gas-phase reaction InMe2(tBu) → InMe2 + tBu
functional: a collision-limit estimate on PBE0-D3(BJ)
remark: not checked against measurements
log10 of an upper bound on the high-pressure rate constant in s⁻¹ (200 °C): -2.7
log10 of an upper bound on the high-pressure rate constant in s⁻¹ (300 °C): 1.1
log10 of an upper bound on the high-pressure rate constant in s⁻¹ (400 °C): 3.7

CH3NCCH2/RuAl(100) (Al-terminated)
functional: detailed balance with unit sticking on r2SCAN+rVV10//rev-vdW-DF2
remark: the same calculation in rev-vdW-DF2 missed its lab check on binding energies
log10 of the desorption rate constant in s⁻¹ (200 °C): -6.9
log10 of the desorption rate constant in s⁻¹ (300 °C): -2.4
log10 of the desorption rate constant in s⁻¹ (400 °C): 0.7

Al2O3/Ge(001), Ge atom (bonded to 2 O at 1.72 to 1.96 Å and 2 Ge at 2.56 to 2.58 Å; 0.1 Å into the Ge from the interface) in a stack
functional: PBEsol ΔSCF on HSE06 geometries
remark: atoms' shifts narrowly missed their lab check; one small model of the interface
core-level Ge 2p binding-energy shift (relative to the mean line inside the Ge): 0.80 eV
initial-state part of the Ge 2p shift (relative to the mean line inside the Ge): 0.27 eV
final-state (screening) part of the Ge 2p shift (relative to the mean line inside the Ge): 0.53 eV

gas-phase dissociative ionization e⁻ + SnMe2Cl2 → SnMeCl2 + CH3⁺ + 2 e⁻
functional: r2SCAN-D4//ωB97X-D3(BJ)
remark: not checked against measurements
thermochemical threshold energy at 0 K: 12.75 eV